Simulation summary

Mn3O4F2 [P1] by r2SCAN+U -> magnetisation 0.87 T
TlCu(CO3)(OH) [P6_3/m] by r2SCAN+U+rVV10 -> field gradient Vzz (H) 4.43 ×10²¹ V/m², field gradient's asymmetry (H) 0.01, quadrupole coupling size (H) 0.306 MHz, highest NQR line (H) 0.230 MHz, field gradient Vzz (C) 2.68 ×10²¹ V/m², field gradient's asymmetry (C) 0.32
K3TlPa2Se6 [C2/m] by r2SCAN+rVV10 -> mean Bader basin volume (K) 22.0 Å³, mean Bader basin volume (Tl) 31.4 Å³, mean Bader basin volume (Pa) 22.1 Å³, mean Bader basin volume (Se) 38.7 Å³
RhAsSe [Pca2_1] by r²SCAN -> distance to the next valence band 0.12 eV